Sc4Ru7Ge6 (Im-3m), Mn substituting for Ru (6-fold site), 1 in 14 by r2SCAN (remark: doubtful) → net spin moment of the cell 1.336 μB
Al3Nb5 (I4/mcm, #140), (101)-oriented surface, 11.3 Å thick film by HSE06 → work function 4.10 eV
wolframite indium tantalate (P2/c, #13), Lu_Ta, substitution level 1/4 by HSE06 → lattice constant a 4.811 Å, lattice constant b 5.899 Å, lattice constant c 5.303 Å, mean distance from the doped site to its 6 nearest neighbours 2.180 Å, change in volume per atom 3.974 %
sodium tetraiodoaluminate (NaAlI4) (I-4, #82) by PBEsol → formation energy -1.05 eV/atom
Nb2GaC (R-3m), In substituting for Ga, 1 in 7 by r²SCAN+SOC → density of states within about 0.4 eV of the Fermi level 0.460 states/eV per atom
Co2Fe (C2/m, #12), (110)-oriented surface, 3.4 Å thick film by PBEsol → mean distance to the nearest neighbour 2.250 Å, distance between the film's outermost nuclei 2.406 Å, shortest distance between two atoms 2.171 Å
TaNb3Sn2O12 (P1) by HSE06 → energy of mixing from Ta2SnO6 and Nb2SnO6 in the C2/c structure 0.130 meV/atom
rubidium hexabromotellurate (Rb2TeBr6) (I4/m, #87), (101)-oriented surface, 12.4 Å thick film by r2SCAN → ionization energy 6.29 eV
BaRu2Ge2 (Fddd), (100) surface, 6.3 Å film by AM05 → density of states within about 0.2 eV of the Fermi level 0.847 states/eV per atom
barium tungstate (BaWO4) (C2/c, #15), Si_O, substitution level 1/16 by PBEsol (remark: doubtful: the cells may differ in a second way, such as a distortion that only some of them made, so their differences needn't come from the stated change) → net spin moment of the cell 2 μB, largest spin moment on one atom 0.527 μB
Ru3Ti5 (P4/mmm, #123), (110)-oriented surface, 8.6 Å thick film by LDA (remark: doubtful: it includes the strain energy of another functional's geometry) → surface energy 2.65 J/m2
NiHf6Te2 (P31m, #157), Br_Te, substitution level 1/6 by TM (remark: doubtful: it includes the strain energy of another functional's geometry) → substitution energy 1.81 eV